substitutional Pd at a top-layer Al site of the Al-terminated γ-TiAl(110) surface, indices of the four-atom cell / BEEF-vdW on rescaled rev-vdW-DF2 geometries (remark: the same calculation in rev-vdW-DF2 missed its lab check on pure metals) / substitutional energy of Pd at the Al site (μ_Pd and μ_Al from the pure solids) -0.56 eV / segregation energy E_seg with respect to the same type of site at a depth of 5.5 Å (negative if this site is favoured) -0.36 eV
Be at an Ru site in a-Ru₅₀Ti₅₀, mean over sites / PBEsol on r2SCAN geometries (remark: not checked against measurements; a learned potential made the glass) / substitutional defect formation energy (bulk Be and bulk Ru reservoirs) 0.17 eV
scandium substituted for one silicon atom 1.4 Å beneath the silicon-terminated (011) surface of RhSi with the MnP-type structure, axes b < a < c / r2SCAN+rVV10 on rescaled rev-vdW-DF2 geometries (remark: the same calculation in rev-vdW-DF2 missed its lab check on pure metals) / substitutional energy of Sc at the Si site (μ_Sc and μ_Si from the pure solids) 1.04 eV / segregation energy E_seg with respect to the same type of site at a depth of 4.2 Å (negative if this site is favoured) -0.04 eV
Be at an Cu site in a-Cu₅₀Ta₅₀, mean over sites / PBEsol on r2SCAN geometries (remark: not checked against measurements; a learned potential made the glass; only 2 sites gave a value) / substitutional defect formation energy (bulk Be and bulk Cu reservoirs) -0.14 eV